Experimentally, bulk ZrO2 (tetragonal, P42/nmc) has a band gap of 5.8 eV. r2SCAN gives the (100) surface of ZrO2 [P42/nmc] (5.4 Å film) a calculated electronic band gap of 3.08 eV.
PBE predicts that As₂Hf₃S₃ [P6̄2m] (remark: doubtful: it includes the strain energy of another functional's geometry) has a formation energy per atom of -1.14 eV per atom.
LDA predicts that Si₄TaZr [F222] has a calculated electronic band gap of 0.00 eV.
PBEsol predicts that neutral Sn_Si (site 6 of 6) in Si₃Sn₂ [Cm] (30-atom supercell) has an electronic DOS in a window of about ±0.4 eV centered on the Fermi energy of 0.140 states/eV per atom.
PBEsol predicts that the (11-20) surface of HgZn4Se3Te2 [R3m] (6.2 Å film) has an ionization potential (IP) of 5.38 eV.
PBE gives neutral Zr_Hf (site 2 of 2) in Hf₂O₈TiZr [P2] (36-atom supercell) a calculated largest spacing between adjacent energy levels near the Fermi level of 3.072 eV and a calculated E_gap (HOMO-LUMO) of 3.072 eV.
PBEsol gives a (112̄0)-oriented AsBeNa surface [P6₃/mmc] (thickness t = 7.6 Å) an ionization potential (IP) of 4.65 eV.
PBEsol gives a (100) film of O₄TaW (film thickness ca. 10 Å, Miller indices {110} referred to the underlying tetragonal lattice) an electronic DOS in a window of about ±0.2 eV centered on the Fermi energy of 0.459 states/eV per atom.
rVV10 predicts that neutral V_Se (site 1 of 2) in Hg₆SSe₂Te₃ [P3m1] (pure-element reservoirs, 36-atom supercell) (remark: doubtful: it includes the strain energy of another functional's geometry) has a formation enthalpy of 1.48 eV.
PBE+D3(BJ) gives HfSe₆Sn₂ [C2/m] a mean layer spacing of 6.050 Å.
HSE06@PBE gives a (001)-oriented Ag₄O₄W surface [I4/mmm] (thickness t = 4.8 Å) a calculated minimum direct band gap of 2.928 eV.
PBEsol predicts that zinc blende aluminum phosphide has an electron band mass of 0.31 m0.
WC gives the (100) surface of Fe3NiP2 [Pmn21] (7.0 Å film) (remark: doubtful: it includes the strain energy of another functional's geometry) a surface energy σ of 2.47 J/m².
rev-vdW-DF2 predicts that Sc_Y (next to 4 Mg and 8 Y) in MgY₂ [R32] (substitution level 1/16) (remark: doubtful: it includes the strain energy of another functional's geometry) has a substitution energy of 0.03 eV.
PBE gives a (100)-oriented surface of lanthanum copper oxyselenide (LaCuOSe) [P4/nmm] (thickness t = 4.1 Å) an E_vac − E_CBM of 2.89 eV.
PET-MAD-S 1.6 (machine-learned potential) gives AuTaZr₂ [Ama2] a mean atomic volume of 19.7 Å³/atom.